Simulation summary

Task: estimate the r2SCAN+SOC result for a neutral Hf vacancy (site 2 of 2) in Hf3TiIr12 in P4/mmm (32-atom cell).
Answer: density of states within about 0.4 eV of the Fermi energy 0.767 states/eV per atom

Task: estimate the WC result for the ordered Ga0.5Al0.5N(100) surface in Pca21 (film 13.6 angstroms in thickness) (remark: doubtful: it includes the strain energy of another functional's geometry).
Answer: E_surf 2.1 J/m^2

Q: What does HISS give for Ta8CuN9 in R3m (closely spaced impurity pair)?
A: The density of states within about 0.4 eV of the Fermi energy is 0.187 states/eV per atom.

Q: What does HSEsol give for the ordered Rb0.5K2.5As(11-20) surface in P3m1 (film 5.8 angstroms in thickness)?
A: The conduction band minimum below the vacuum level is 1.7 eV.

Task: estimate the r²SCAN result for NaFeSe2O8 in C2/m.
Answer: maximum local spin moment 4.069 μB

Q: What does GGA-PBEsol give for a (100) film of Ag8Ge (about 9 Å thick, with Li for the outermost Ag)?
A: The vacuum work function is 3.1 eV.

Task: estimate the r2SCAN+rVV10 result for the (100) surface of SrCaCr2O8 in I-4m2 (7.4 Å film).
Answer: conduction band minimum below the vacuum level 4.7 eV

Q: What does r²SCAN give for Cs2KAu3C6 in C2/m?
A: The atomic volume is 28 Å³/atom.